Simulation summary

clean m-HfO₂(-111), F atom (in C4F5; bonded to C, and to Hf of the surface) of reacted hexafluorobutadiene (split into C4F5 (on Hf and O) and F (on Hf)), coverage 0.76 per nm² by r²SCAN ΔSCF on r²SCAN+rVV10 geometries (remark: its lab check passed, but had no case like this; other products may be lower) → core-level F 1s binding energy (from the vacuum level of the adsorbate-free surface, calibrated to one measured line) 692.95 eV